Task: estimate the EAM (force field) result for Fe2Co2Ni [R3m].
Answer: minimum optical phonon frequency ω_min at the Γ point (imaginary modes negative) 67.13 1/cm